Within DFT-PBE, wurtzite GaN (+1.5% (0001) biaxial strain) is found to have an ε_zz (z normal to the (0001) plane) of -0.655 %.
Within DFT (LDA), MnFeNi6 [P4/mmm] is found to have a net magnetization of 1.18 μB/atom.
Within SevenNet-l3i5 (machine-learned potential), rhombohedral perovskite BiAlO3 is found to have a V/N of 11.3 Å³ per atom.
beta-InSe [P63/mmc] was studied in SevenNet-0+D3(BJ) (machine-learned potential), where its C44 equals 3.11 GPa and its ν_VRH equals 0.377.
Within PBEsol0, SnSi2C3 [P3m1] (-1% (0001) biaxial strain) is found to have a calculated electronic band gap of 1.73 eV.
Within DFT-PBEsol, Sr2ZrRuO6 [I4/m] (-3% (001) biaxial strain) is found to have a V/N of 12.3 Å³ per atom.
GaNbC2 [P63mc] (under biaxial strain of +3% in the (11-20) plane, other dimensions fixed) was studied in LAK, where its calculated electronic band gap equals 0.51 eV.
W3N8 [Cmmm] (-0.5% (100) biaxial strain) was studied in SevenNet-0 (machine-learned potential) (remark: doubtful: it relaxed to a cell whose proportions differ from the given one's by over 8%), where its V/N equals 12.9 Å³ per atom.
A sheet of SnSSe was studied in DFT-PBE, where its EA equals 5.08 eV.
Within DFT-PBEsol, Ca3H2I4 [I4/mmm] (at 3 GPa) is found to have a V/N of 32.4 Å³ per atom.
Within DFT-PBEsol, monoclinic Cu2GeS3 [Cc] is found to have a V/N of 18.1 Å³ per atom.
HfTiO4 [I41md] (+2.25% biaxial strain in the (001) plane) was studied in SevenNet-0 (machine-learned potential), where its E(ε) − E(0) equals 10.76 meV/atom and its average in-plane stress (tensile positive) equals 6.289 GPa.